- near-interfacial O_i defect in an a-HfO2/a-InGaZn4O7 stack, d = 2.4 Å from interface 1 into a-HfO2, first shell: 3 Hf / 1 O (charge +2), 4 Hf (charge -2): DFT-HSE06 (remark: one site in one model; the defect moves or rebonds away from this site; this method missed its lab check) (+2/0) charge transition level above the VBM of amorphous InGaZn4O7 1.18 eV, Ec − E(+2/0), amorphous InGaZn4O7 1.30 eV, (+2/0) charge transition level above the VBM of amorphous HfO2 0.99 eV, Ec − E(+2/0), amorphous HfO2 4.56 eV